r2SCAN meta-GGA gives the tetragonal Nb-Mo-Sn compound Nb5MoSn2 (100) surface (P-4m2) (a half-occupied layer of NbMoSn termination above Nb) a mean in-plane tensile surface stress of 1.8 N/m.
r2SCAN meta-GGA predicts that the (11-21) surface of beta-V2N (P-31m) (ending in half a plane of N over 3 V) has a γ_surf of 2.44 J/m2.
r2SCAN meta-GGA predicts that the monoclinic barium magnesium oxide Ba2MgO3 (10-1) surface (C2/c) (BaMg termination above BaO2, from the bulk band edges) has an electron affinity χ of -0.38 eV.
HSE06 hybrid DFT predicts that a Li atom occupying a Zn lattice site in tetragonal ordered Hg0.5Zn0.5Te (P-4m2) has an acceptor ionization energy (0/−1) of 0.02 eV and a (0/−1) thermodynamic transition level below the conduction band edge of 0.95 eV.